With r²SCAN, we obtain for Pca2₁ Hf0.5Zr0.5O2 with 6.25% Sn on the cation sites (stress-free, one quasi-random Hf15Zr15Sn2O64 cell, single domain, axis 1 the long one and 3 along the polarization as counted from fluorite) (remark: not checked against measurements) a piezoelectric coefficient e33 of -1.81 C m⁻², a piezoelectric coefficient e31 of -2.72 C m⁻², a piezoelectric coefficient e32 of -1.93 C m⁻², a piezoelectric coefficient e15 of -0.43 C m⁻² and a piezoelectric coefficient e24 of 0.56 C m⁻². Calculations on wurtzite GaN with Mg on 16.7% of the cation sites and Si on 16.7% of the cation sites (stress-free, one quasi-random Ga32Mg8Si8N48 cell, single domain) with DFT-LDA (remark: not checked against measurements) yield a piezoelectric coefficient e33 of 0.97 C m⁻², a piezoelectric coefficient e31 of -0.49 C m⁻², a piezoelectric coefficient e15 of -0.33 C m⁻² and an effective piezoelectric stress coefficient e31,f of a clamped film of -0.76 C m⁻². With GGA-PBEsol, we obtain for Pca2₁ Hf0.5Zr0.5O2 with 6.25% Ti on the cation sites ((001) film at +1% biaxial strain, one quasi-random Hf15Zr15Ti2O64 cell, single domain, axis 1 the long one and 3 along the polarization as counted from fluorite) (remark: not checked against measurements) a piezoelectric coefficient e33 of -2.11 C m⁻², a piezoelectric coefficient e31 of -3.16 C m⁻², a piezoelectric coefficient e32 of -2.23 C m⁻², a piezoelectric coefficient e15 of -0.62 C m⁻² and a piezoelectric coefficient e24 of 0.57 C m⁻². With r²SCAN+rVV10, we obtain for wurtzite-structure Al0.67Sc0.33N containing 2.08 at.% magnesium and 2.08 at.% hafnium relative to total cations (stress-free, one quasi-random Al30Sc16HfMgN48 cell, single domain) (remark: not checked against measurements) a piezoelectric coefficient e33 of 2.62 C m⁻², a piezoelectric coefficient e31 of -0.74 C m⁻², a piezoelectric coefficient e15 of -0.23 C m⁻² and an effective piezoelectric stress coefficient e31,f of a clamped film of -2.51 C m⁻². Calculations on vacancy-compensated Ca-doped Pca2₁ Hf0.5Zr0.5O2, Ca on 3.12% of cation sites and vacancies on 1.56% of O sites ((111) film at -1% biaxial strain, one quasi-random Zr16Hf15CaO63 cell, single domain, axis 1 the long one and 3 along the polarization as counted from fluorite) with DFT-LDA (remark: not checked against measurements) yield a piezoelectric coefficient e33 of -1.72 C m⁻², a piezoelectric coefficient e31 of -0.76 C m⁻², a piezoelectric coefficient e32 of -1.57 C m⁻², a piezoelectric coefficient e15 of -0.07 C m⁻² and a piezoelectric coefficient e24 of 0.72 C m⁻². With r²SCAN+rVV10, we obtain for wurtzite-structure GaN containing 8.33 at.% magnesium and 8.33 at.% hafnium relative to total cations ((0001) film at -2% biaxial strain, one quasi-random Ga40Mg4Hf4N48 cell, single domain) (remark: not checked against measurements) a piezoelectric coefficient e33 of 0.88 C m⁻², a piezoelectric coefficient e31 of -0.65 C m⁻², a piezoelectric coefficient e15 of -0.42 C m⁻² and an effective piezoelectric stress coefficient e31,f of a clamped film of -0.93 C m⁻². With HSE, we obtain for wurtzite-structure GaN containing 16.7 at.% magnesium and 8.33 at.% tantalum relative to total cations (stress-free, one quasi-random Ga36Mg8Ta4N48 cell, single domain) (remark: not checked against measurements) a piezoelectric coefficient e33 of 1.01 C m⁻², a piezoelectric coefficient e31 of -0.38 C m⁻², a piezoelectric coefficient e15 of -0.25 C m⁻² and an effective piezoelectric stress coefficient e31,f of a clamped film of -0.71 C m⁻². Calculations on vacancy-compensated Ga-doped Pca2₁ ZrO2, Ga on 6.25% of cation sites and vacancies on 1.56% of O sites (stress-free, one quasi-random Zr30Ga2O63 cell, single domain, axis 1 the long one and 3 along the polarization as counted from fluorite) with DFT-LDA (remark: not checked against measurements) yield a piezoelectric coefficient e33 of -1.40 C m⁻², a piezoelectric coefficient e31 of -0.41 C m⁻², a piezoelectric coefficient e32 of -1.72 C m⁻², a piezoelectric coefficient e15 of -0.09 C m⁻² and a piezoelectric coefficient e24 of 1.10 C m⁻². With DFT-LDA, we obtain for wurtzite-structure AlN with 6.25% cation-site occupancy by zirconium and 2.08% charge-compensating metal-site vacancies ((0001) film at +3% biaxial strain, one quasi-random Al44Zr3N48 cell, single domain) (remark: not checked against measurements) a piezoelectric coefficient e33 of 3.03 C m⁻², a piezoelectric coefficient e31 of -0.55 C m⁻², a piezoelectric coefficient e15 of -0.13 C m⁻² and an effective piezoelectric stress coefficient e31,f of a clamped film of -2.22 C m⁻². Calculations on polar orthorhombic (Pca21) ZrO2 with La on 6.25% of the cation sites and Ta on 6.25% of the cation sites ((001) film at +2% biaxial strain, one quasi-random Zr28La2Ta2O64 cell, single domain, axis 1 the long one and 3 along the polarization as counted from fluorite) with GGA-PBEsol (remark: not checked against measurements) yield a piezoelectric coefficient e33 of -2.41 C m⁻², a piezoelectric coefficient e31 of -3.48 C m⁻², a piezoelectric coefficient e32 of -2.29 C m⁻², a piezoelectric coefficient e15 of -0.64 C m⁻² and a piezoelectric coefficient e24 of 0.57 C m⁻². Calculations on polar orthorhombic (Pca21) ZrO2 with Y on 6.25% of the cation sites and Ta on 6.25% of the cation sites ((001) film at -2% biaxial strain, one quasi-random Zr28Y2Ta2O64 cell, single domain, axis 1 the long one and 3 along the polarization as counted from fluorite) with r²SCAN (remark: not checked against measurements) yield a piezoelectric coefficient e33 of -0.80 C m⁻², a piezoelectric coefficient e31 of -1.03 C m⁻², a piezoelectric coefficient e32 of -1.85 C m⁻², a piezoelectric coefficient e15 of -0.06 C m⁻² and a piezoelectric coefficient e24 of 0.90 C m⁻². Calculations on HfO2 in the polar orthorhombic Pca2_1 structure doped with Si at 6.25% of cation sites and containing uncompensated O vacancies at 3.12% of O sites (stress-free, one quasi-random Hf30Si2O62 cell, single domain, axis 1 the long one and 3 along the polarization as counted from fluorite) with r²SCAN (remark: not checked against measurements) yield a piezoelectric coefficient e33 of -1.53 C m⁻², a piezoelectric coefficient e31 of -1.51 C m⁻², a piezoelectric coefficient e32 of -0.98 C m⁻², a piezoelectric coefficient e15 of -0.29 C m⁻² and a piezoelectric coefficient e24 of 0.92 C m⁻². With r²SCAN, we obtain for wurtzite-structure AlN containing 16.7 at.% magnesium and 16.7 at.% titanium relative to total cations ((0001) film at +3% biaxial strain, one quasi-random Al32Mg8Ti8N48 cell, single domain) (remark: not checked against measurements; functionals disagree widely) a piezoelectric coefficient e33 of 2.97 C m⁻². Calculations on vacancy-compensated Y-doped Pca2₁ Hf0.5Zr0.5O2, Y on 12.5% of cation sites and vacancies on 3.12% of O sites ((111) film at 0% biaxial strain, one quasi-random Hf14Zr14Y4O62 cell, single domain, axis 1 the long one and 3 along the polarization as counted from fluorite) with DFT-LDA (remark: not checked against measurements) yield a piezoelectric coefficient e33 of -0.65 C m⁻², a piezoelectric coefficient e31 of 0.61 C m⁻², a piezoelectric coefficient e32 of -0.95 C m⁻², a piezoelectric coefficient e15 of 0.32 C m⁻² and a piezoelectric coefficient e24 of 0.95 C m⁻². With r²SCAN+rVV10, we obtain for wurtzite-structure GaN containing 25 at.% magnesium and 25 at.% germanium relative to total cations (stress-free, one quasi-random Ga24Mg12Ge12N48 cell, single domain) (remark: not checked against measurements) a piezoelectric coefficient e33 of 0.95 C m⁻², a piezoelectric coefficient e31 of -0.44 C m⁻², a piezoelectric coefficient e15 of -0.30 C m⁻² and an effective piezoelectric stress coefficient e31,f of a clamped film of -0.71 C m⁻². Calculations on vacancy-compensated Mg-doped Pca2₁ ZrO2, Mg on 3.12% of cation sites and vacancies on 1.56% of O sites ((111) film at 0% biaxial strain, one quasi-random Zr31MgO63 cell, single domain, axis 1 the long one and 3 along the polarization as counted from fluorite) with DFT-LDA (remark: not checked against measurements) yield a piezoelectric coefficient e33 of -1.63 C m⁻², a piezoelectric coefficient e31 of -1.00 C m⁻², a piezoelectric coefficient e32 of -1.65 C m⁻², a piezoelectric coefficient e15 of -0.16 C m⁻² and a piezoelectric coefficient e24 of 0.77 C m⁻². Calculations on Y,Ti-codoped polar orthorhombic (Pca2_1) HfO2 with Y on 6.25% and Ti on 3.12% of the cation sites and compensating vacancies on 1.56% of the O sites (stress-free, one quasi-random Hf29Y2TiO63 cell, single domain, axis 1 the long one and 3 along the polarization as counted from fluorite) with r²SCAN+rVV10 (remark: not checked against measurements) yield a piezoelectric coefficient e33 of -1.20 C m⁻², a piezoelectric coefficient e31 of -1.45 C m⁻², a piezoelectric coefficient e32 of -1.31 C m⁻², a piezoelectric coefficient e15 of -0.16 C m⁻² and a piezoelectric coefficient e24 of 0.67 C m⁻². With r²SCAN, we obtain for La,Ce-codoped polar orthorhombic (Pca2_1) ZrO2 with La on 12.5% and Ce on 6.25% of the cation sites and compensating vacancies on 3.12% of the O sites (stress-free, one quasi-random Zr26La4Ce2O62 cell, single domain, axis 1 the long one and 3 along the polarization as counted from fluorite) (remark: not checked against measurements; the polar phase is strongly distorted) a piezoelectric coefficient e33 of -0.64 C m⁻², a piezoelectric coefficient e31 of -0.75 C m⁻², a piezoelectric coefficient e32 of -0.84 C m⁻², a piezoelectric coefficient e15 of 0.15 C m⁻² and a piezoelectric coefficient e24 of 0.55 C m⁻². With r²SCAN, we obtain for vacancy-compensated Pr-doped Pca2₁ ZrO2, Pr on 6.25% of cation sites and vacancies on 1.56% of O sites (stress-free, one quasi-random Zr30Pr2O63 cell, single domain, axis 1 the long one and 3 along the polarization as counted from fluorite) (remark: not checked against measurements) a piezoelectric coefficient e33 of -1.53 C m⁻², a piezoelectric coefficient e31 of -1.83 C m⁻², a piezoelectric coefficient e32 of -1.91 C m⁻², a piezoelectric coefficient e15 of -0.33 C m⁻² and a piezoelectric coefficient e24 of 0.69 C m⁻². With r²SCAN, we obtain for wurtzite-type Ga0.75Sc0.25N with boron substituted on 2.08% of the cation sites (stress-free, one quasi-random Ga35Sc12BN48 cell, single domain) (remark: not checked against measurements) a piezoelectric coefficient e33 of 1.43 C m⁻², a piezoelectric coefficient e31 of -0.49 C m⁻², a piezoelectric coefficient e15 of -0.23 C m⁻² and an effective piezoelectric stress coefficient e31,f of a clamped film of -1.12 C m⁻². Calculations on wurtzite-structure AlN containing 16.7 at.% beryllium and 16.7 at.% zirconium relative to total cations (stress-free, one quasi-random Al32Be8Zr8N48 cell, single domain) with r²SCAN (remark: not checked against measurements) yield a piezoelectric coefficient e33 of 2.34 C m⁻², a piezoelectric coefficient e31 of -0.47 C m⁻², a piezoelectric coefficient e15 of -0.11 C m⁻² and an effective piezoelectric stress coefficient e31,f of a clamped film of -1.56 C m⁻². Calculations on polar orthorhombic (Pca21) Hf0.5Zr0.5O2 ((011) film at 0% biaxial strain, one quasi-random Hf16Zr16O64 cell, single domain, axis 1 the long one and 3 along the polarization as counted from fluorite) with r²SCAN (remark: not checked against measurements) yield a piezoelectric coefficient e33 of -1.37 C m⁻², a piezoelectric coefficient e31 of -1.87 C m⁻², a piezoelectric coefficient e32 of -1.66 C m⁻², a piezoelectric coefficient e15 of -0.30 C m⁻² and a piezoelectric coefficient e24 of 0.68 C m⁻². With GGA-PBEsol, we obtain for vacancy-compensated Mg-doped Pca2₁ HfO2, Mg on 3.12% of cation sites and vacancies on 1.56% of O sites ((001) film at +3% biaxial strain, one quasi-random Hf31MgO63 cell, single domain, axis 1 the long one and 3 along the polarization as counted from fluorite) (remark: not checked against measurements) a piezoelectric coefficient e33 of -2.35 C m⁻², a piezoelectric coefficient e31 of -3.97 C m⁻², a piezoelectric coefficient e32 of -2.21 C m⁻², a piezoelectric coefficient e15 of -0.80 C m⁻² and a piezoelectric coefficient e24 of 0.29 C m⁻². With r²SCAN+rVV10, we obtain for polar orthorhombic (Pca21) Hf0.5Zr0.5O2 with Ce on 12.5% of the cation sites (stress-free, one quasi-random Hf14Zr14Ce4O64 cell, single domain, axis 1 the long one and 3 along the polarization as counted from fluorite) (remark: not checked against measurements) a piezoelectric coefficient e33 of -1.66 C m⁻², a piezoelectric coefficient e31 of -1.47 C m⁻², a piezoelectric coefficient e32 of -1.56 C m⁻², a piezoelectric coefficient e15 of -0.17 C m⁻² and a piezoelectric coefficient e24 of 0.68 C m⁻².